Calculated properties

According to DFT-HSE06, half-Heusler TaCoSn (F-43m) (remark: doubtful) has a mh* (harmonic average over directions) of 1.149 m₀.

According to DFT (LDA), tin at the nickel position in Ni2GeO4 (nickel germanate) (Fd-3m) (6.25% Sn substitution) has a net spin magnetisation per cell of 28.07 μB and a highest spin magnetic moment among all atomic sites of 1.489 μB.